Computed values

Task: estimate the HSE06 hybrid DFT result for Ge3 Mg2 O8 (space group P6₃mc).
Answer: energy of formation -2.05 eV/atom

Task: estimate the r2SCAN meta-GGA result for Ta5Al3C (space group P63/mcm).
Answer: surface energy of the lowest termination of the easiest face 2.27 J/m²

Q: What does the study of doping limits (r2SCAN+rVV10, against HSE06's band edges) give for KPN2 (space group I-42d)?
A: The n-type doping limit below the conduction-band bottom is 2.56 eV, the p-type doping limit above the valence-band top is 0.19 eV and the higher doping limit is 2.56 eV.

Q: What does r2SCAN meta-GGA give for Al1 Ga3 P4 (space group P4̄3m)?
A: The bulk modulus is 88 GPa.

Task: estimate the r2SCAN meta-GGA result for Mn9Fe4Ga11 (space group Cmmm).
Answer: theoretical band gap 0.00 eV

Q: What does r2SCAN+U give for Ca2 Fe1 O6 Te1 (space group P2₁/c)?
A: The energy of formation is -2.30 eV/atom.

Q: What does r2SCAN meta-GGA give for the α-Sc (202̄3) surface?
A: The work function is 3.07 eV.
When Sc (hcp, P63/mmc) is measured, the work function is 3.5 eV.

Task: estimate the HSE06 hybrid DFT result for orthorhombic La₂CoO₄.
Answer: theoretical band gap 3.52 eV

Q: What does r2SCAN+U give for the Mn1 O6 Si2 Zn1 (010) surface (space group P2₁/c)?
A: The surface energy is 0.88 J/m2.

Q: What does r2SCAN meta-GGA give for the Ga2 O7 Si2 (111̄) surface (space group C2/c)?
A: The surface energy is 0.88 J/m2.

Q: What does r2SCAN+U give for the (121) surface of SmCrGeO5 (space group Pbam)?
A: The surface energy is 1.55 J/m2.

Q: What does r2SCAN meta-GGA give for the (201) surface of V2FeB2 (space group P4/mbm) (remark: on (201), with the saddle 0.29 eV below the gas)?
A: The barrier to splitting gaseous H2O in r2SCAN is 0.00 eV.

Task: estimate the r2SCAN meta-GGA result for Bi1 C1 Zr2 (space group P6₃/mmc).
Answer: elongation of the equilibrium shape 1, flatness of the equilibrium shape 1.296, share of the equilibrium shape on its main form of face 39 %, mean surface energy of the equilibrium shape 1.28 J/m², formation energy of a 5 nm particle -0.570 eV per atom and sphericity of the equilibrium shape 0.95

Q: What does r2SCAN meta-GGA give for Al1 Zn2 Zr2 (space group Fdd2) (remark: the magnetic order is undecided)?
A: The net moment is 0.15 μB/atom.

Task: estimate the r2SCAN meta-GGA result for Ag3 O12 V4 (space group P2/c).
Answer: mean surface energy of the equilibrium shape 0.38 J/m², flatness of the equilibrium shape 1.19 and elongation of the equilibrium shape 1.42

Q: What does r2SCAN meta-GGA give for MgNiIr (space group Imma)?
A: The energy of formation is -0.27 eV/atom.

Q: What does the study of a defect (r2SCAN, against HSE06's band edges) give for a Sᵢ center in Hf7 O16 Si1 (space group P1)?
A: The defect's formation energy in mid-gap, under the growth that favours it is 3.56 eV and the interstitial's formation energy in mid-gap, from its element is 3.56 eV.

Q: What does r2SCAN meta-GGA give for Fe3 Zn5 (space group Cmmm)?
A: The largest atomic moment is 2.69 μB, the magnetisation is 0.83 T, the size of the spin polarisation at Fermi level is 12 % and the lead of parallel spins over the best other order is 33 meV per magnetic atom.

Task: estimate the r2SCAN, with faces that a learned potential relaxed and DFT didn't result for Co5 La1 P3 (space group Cmcm) (face: (0 0 1)).
Answer: formation energy of a 5 nm particle, from slabs that a learned potential relaxed and DFT didn't -0.500 eV per atom

Q: What does r2SCAN meta-GGA give for F2 Sr2 Te1 (space group P3̄m1)?
A: The shear modulus is 26 GPa and the Young's modulus is 65 GPa.

Task: estimate the r2SCAN+rVV10 result for orthorhombic SiP₂ (space group Pbam).
Answer: shear modulus 19 GPa and Young's modulus 45 GPa

Task: estimate the r2SCAN+rVV10 result for a v_Ru⁰ center in Au1 Ru1 Sb6 (space group C2/m) (in the ruthenium-rich limit).
Answer: defect formation energy 1.90 eV

Q: What does HSEsol give for Co1 O32 Se8 Te7 (space group P1) (remark: the magnetic order is undecided)?
A: The net moment is 0.10 μB/atom.

Task: estimate the r2SCAN meta-GGA result for Cu3POSe3 (space group Cm).
Answer: shear modulus 22 GPa and Young's modulus 59 GPa